{"compound": "gaseous ClO3⁺", "system": "singlet, cation of: chlorine trioxide", "method": "ωB97X-D3(BJ)", "r(Cl-O) (center to ligand) [Å]": 1.391, "∠O–Cl–O [deg]": 120}